First-principles data

formula, symmetry, method, remark, energy of mixing from MgV2O5 and CaV2O5 in the Cmcm structure [meV/atom]
calcium magnesium vanadium oxide (CaMgV4O10), "Amm2, No. 38", r2SCAN, doubtful: the cell and its end members may not have kept one structure, 13.73